Calculated properties

Crystal, System, Method, Remark, Result
elementary step CCHCHC(CH)CHC* + O* → CCHCHC(C)CHC* + OH* on Rh(111), -, harmonic transition-state theory on RPBE//rev-vdW-DF2, -, "base-10 logarithm of the per-site forward rate constant in s⁻¹ at 200 °C and unit coverages 1.5; base-10 logarithm of the per-site forward rate constant in s⁻¹ at 300 °C and unit coverages 3.6; base-10 logarithm of the per-site forward rate constant in s⁻¹ at 400 °C and unit coverages 5.2; log₁₀(k_−1/s⁻¹), reverse step, per site with θ = 1 for each reacting adsorbate, T = 300 °C 2.8"
alpha-W, "interstitial C atom, ground-state configuration along the migration path", DFT-r2SCAN, the same calculation in PBEsol missed its lab check, relaxation volume ΔV_rel 8.3 Å^3